Computed values

When a two-dimensional crystal of WTe2 (bilayer, one layer rotated by 180°, Te directly above W) is calculated with PBEsol, the EA is 3.7 eV.
We ran PBE on trigonal ordered Al0.25In0.25Ga0.5Sb (space group P3m1, No. 156) ((2+2) SL) and found that its volume per atom is 32 Å³/atom.